Q: What does HSE06 give for an interstitial gold atom in wurtzite GaN (charge +2, spin 1/2, about Cs symmetry, nucleus: Ga with 4 N at 1.88 to 2.22 Å, 1 Au at 2.33 Å and 3 Ga at 2.57 to 2.73 Å, part of the defect, 3.54 Å from the atom with the most spin)?
A: The quadrupole coupling eQVzz/h of ⁶⁹Ga is -50.8 MHz, the field-gradient asymmetry η is 0.42, the net spin on the atom (in its Voronoi cell) is -0.002 electrons, the net p spin on the atom (in its PAW sphere) is -0.002 electrons and the net d spin on the atom (in its PAW sphere) is 0.002 electrons.

Task: estimate the r2SCAN on HSE06 geometries result for a calcium substitutional on gallium paired with a nitrogen substitutional on oxygen in beta-Ga<sub>2</sub>O<sub>3</sub> (charge +3, spin 1/2, on the O site with 3 Ga at a mean 1.91 Å and the Ga site with 6 O at a mean 2.00 Å, about C1 symmetry, nucleus: Ga with 5 O at 1.84 to 2.15 Å, 2.72 Å from the atom with the most spin).
Answer: quadrupole coupling eQVzz/h of ⁶⁹Ga 35.8 MHz and net spin on the atom (in its Voronoi cell) 0.005 electrons